DFT results

formula  symmetry  system  method  remark  formation enthalpy [eV]
CaLaAl2Si2  P-3m1  neutral Ca interstitial, 24-atom cell, from the pure elements  GAM  doubtful: it relaxed to a cell whose proportions differ from the given one's by over 8%  2.58
In3Ga3As2Sb4  #156  point defect As_In^× (site 3 of 3), 36-atom supercell, referenced to the pure elements  GGA-PBEsol  -  1.48
rubidium platinum hydride (Rb3PtH5)  #127  point defect v_H^× (6-fold site), 36-atom supercell, referenced to the pure elements  GGA-PBEsol  -  0.94
Mg2FeO4  Fddd  neutral O interstitial, 28-atom cell, from the pure elements  GGA-PBEsol  doubtful: it relaxed to a cell whose proportions differ from the given one's by over 8%  1.52
HfFePd6 intermetallic  #123  point defect Fe_Pd^× (next to 4 Hf and 8 Pd), 32-atom supercell, referenced to the pure elements  MACE-MPA-0 (machine-learned potential)  -  1.25
gallium aluminum arsenide (Ga4Al3As7)  #1  point defect Al_Ga^× (site 1 of 2), 42-atom supercell, referenced to the pure elements  SOGGA11  doubtful: it includes the strain energy of another functional's geometry  -0.72
cesium calcium cadmium telluride (Cs2CaCd2Te4)  #12  point defect v_Te^× (3-fold site), 36-atom supercell, referenced to the pure elements  GGA-PBEsol  doubtful: it relaxed to a cell whose proportions differ from the given one's by over 8%  2.07
MgCu2Zn10  P-1  neutral Cu vacancy, 26-atom cell, from the pure elements  SevenNet-l3i5 (machine-learned potential)  -  0.60
MgY3Ag4  P4/mmm  neutral Mg vacancy, 32-atom cell, from the pure elements  PET-OMat-S (machine-learned potential)  -  1.53
ordered CaMg1.5Zn0.5  #166  point defect v_Mg^×, 24-atom supercell, referenced to the pure elements  GGA-PBEsol  doubtful  0.96
In3Al3P2As4  #156  point defect P_As^× (site 4 of 4), 48-atom supercell, referenced to the pure elements  HSE  -  -0.13
SmBi2O4Br  #123  point defect v_Bi^×, 32-atom supercell, referenced to the pure elements  r²SCAN  doubtful: the cell isn't fully relaxed  5.31
hafnium zirconium nitride (Hf5ZrN6)  #155  point defect v_Zr^×, 48-atom supercell, referenced to the pure elements  MACE-MPA-0 (machine-learned potential)  -  3.09
Sc2Mn3Al intermetallic  #166  point defect v_Al^×, 24-atom supercell, referenced to the pure elements  PET-OMat-S (machine-learned potential)  -  2.70
Ag3Al5 intermetallic  #10  point defect Al_i^×, 32-atom host supercell, Ag-rich regime  r²SCAN  doubtful  2.63
CaNi5 intermetallic  #191  point defect v_Ca^×, 36-atom host supercell, Ni-rich regime  PET-OMat-S (machine-learned potential)  -  2.81
vanadium oxide (V5O12)  #1  point defect Li_i^×, 34-atom host supercell, O-rich regime  r2SCAN+rVV10  doubtful: it includes the strain energy of another functional's geometry  -3.56
yttrium scandium oxide (Y4Sc2O9)  #12  point defect v_O^× (next to 3 Sc and 1 Y), 30-atom supercell, referenced to the pure elements  r²SCAN  -  6.66
lanthanum cadmium aluminum sulfide (La3CdAlS7)  #173  point defect Cd_La^×, 24-atom supercell, referenced to the pure elements  r²SCAN  -  6.66
MgCuAs  P3m1  neutral Cu vacancy (7-fold site), 54-atom cell, from the pure elements  HSE  doubtful: it includes the strain energy of another functional's geometry  -0.33
YAgSeTe  #35  point defect Y_i^×, 32-atom supercell, referenced to the pure elements  MACE-MPA-0+D3(BJ) (machine-learned potential)  -  -1.39
Ti3Pt3GeSi2  Imm2  neutral Ti vacancy (site 1 of 2), 36-atom cell, from the pure elements  HSE  doubtful: it includes the strain energy of another functional's geometry  5.09
magnesium cadmium tin oxide (Mg3CdSn2O8)  #12  point defect v_Sn^×, 28-atom supercell, referenced to the pure elements  TPSS  doubtful: it includes the strain energy of another functional's geometry  10.11
manganese zirconium oxide (MnZrO3)  #161  point defect Zr_Mn^×, 40-atom supercell, referenced to the pure elements  r²SCAN  doubtful: two programs disagree under PBEsol  -0.45